DFT results

Ti2Mn3Ge in P63/mmc was studied in r²SCAN, where its Wulff shape elongation equals 1.1, its Wulff shape flatness equals 1, its relative area of the most exposed facet family in the Wulff construction equals 45 %, its area-averaged γ of the equilibrium crystal shape (ECS) equals 1.79 J/m², its formation energy E_f of 5 nm NPs equals -0.096 eV atom⁻¹ and its sphericity of the equilibrium crystal shape equals 0.97.
KC4O3N2H4I in P2_1/c, no. 14 was studied in r²SCAN, where its Wulff shape elongation equals 1.404, its Wulff shape flatness equals 1.56, its relative area of the most exposed facet family in the Wulff construction equals 28 %, its area-averaged γ of the equilibrium crystal shape (ECS) equals 0.11 J/m² and its formation energy E_f of 5 nm NPs equals -0.712 eV atom⁻¹.
Within r2SCAN+rVV10, LuCo3NiB in Cmmm is found to have a Wulff shape elongation of 1.02, a Wulff shape flatness of 1.011, a relative area of the most exposed facet family in the Wulff construction of 21 %, an area-averaged γ of the equilibrium crystal shape (ECS) of 2.60 J/m², a formation energy E_f of 5 nm NPs of -0.074 eV atom⁻¹ and a sphericity of the equilibrium crystal shape of 0.97.
Within r²SCAN, Nb3As in P4_2/n, no. 86 is found to have a Wulff shape elongation of 1.19, a Wulff shape flatness of 1, a relative area of the most exposed facet family in the Wulff construction of 44 %, an area-averaged γ of the equilibrium crystal shape (ECS) of 1.94 J/m², a formation energy E_f of 5 nm NPs of -0.239 eV atom⁻¹ and a sphericity of the equilibrium crystal shape of 0.94.
Within r²SCAN, Ti2PbC MAX phase is found to have a Wulff shape elongation of 1, a Wulff shape flatness of 1.03, a relative area of the most exposed facet family in the Wulff construction of 36 %, an area-averaged γ of the equilibrium crystal shape (ECS) of 1.512 J/m², a formation energy E_f of 5 nm NPs of -0.494 eV atom⁻¹ and a sphericity of the equilibrium crystal shape of 0.95.
HfSn2 in P6_222, no. 180 was studied in r2SCAN+rVV10, where its Wulff shape elongation equals 1.12, its Wulff shape flatness equals 1, its relative area of the most exposed facet family in the Wulff construction equals 44 %, its area-averaged γ of the equilibrium crystal shape (ECS) equals 1.38 J/m², its formation energy E_f of 5 nm NPs equals -0.090 eV atom⁻¹ and its sphericity of the equilibrium crystal shape equals 0.97.
Within r²SCAN, Zr2TcOs in Fm-3m, no. 225 is found to have a Wulff shape elongation of 1, a Wulff shape flatness of 1, a relative area of the most exposed facet family in the Wulff construction of 45 %, an area-averaged γ of the equilibrium crystal shape (ECS) of 2.584 J/m², a formation energy E_f of 5 nm NPs of -0.208 eV atom⁻¹ and a sphericity of the equilibrium crystal shape of 0.98.
Within r²SCAN, Al4GeO8 in C2/m, no. 12 is found to have a Wulff shape elongation of 1.1, a Wulff shape flatness of 1.339, a relative area of the most exposed facet family in the Wulff construction of 36 %, an area-averaged γ of the equilibrium crystal shape (ECS) of 1.44 J/m², a formation energy E_f of 5 nm NPs of -2.835 eV atom⁻¹ and a sphericity of the equilibrium crystal shape of 0.88.
Within r2SCAN+rVV10, Cd2Ge2As3N in C2, no. 5 is found to have a Wulff shape elongation of 1.01, a Wulff shape flatness of 1.121, a relative area of the most exposed facet family in the Wulff construction of 24 %, an area-averaged γ of the equilibrium crystal shape (ECS) of 0.81 J/m², a formation energy E_f of 5 nm NPs of 0.088 eV atom⁻¹ and a sphericity of the equilibrium crystal shape of 0.95.
α-SrSiO3 in C2/c was studied in r²SCAN, where its Wulff shape elongation equals 1.44, its Wulff shape flatness equals 1.127, its relative area of the most exposed facet family in the Wulff construction equals 27 %, its area-averaged γ of the equilibrium crystal shape (ECS) equals 0.85 J/m² and its formation energy E_f of 5 nm NPs equals -3.163 eV atom⁻¹.
Mg3PdCu in Cmcm, no. 63 was studied in r2SCAN+rVV10, where its Wulff shape elongation equals 1, its Wulff shape flatness equals 1.41, its relative area of the most exposed facet family in the Wulff construction equals 31 %, its area-averaged γ of the equilibrium crystal shape (ECS) equals 1.138 J/m², its formation energy E_f of 5 nm NPs equals -0.152 eV atom⁻¹ and its sphericity of the equilibrium crystal shape equals 0.92.
MgInCrS4 in Imma, no. 74 was studied in r²SCAN, where its Wulff shape elongation equals 1.25, its Wulff shape flatness equals 1, its area-averaged γ of the equilibrium crystal shape (ECS) equals 0.599 J/m² and its formation energy E_f of 5 nm NPs equals -1.014 eV atom⁻¹.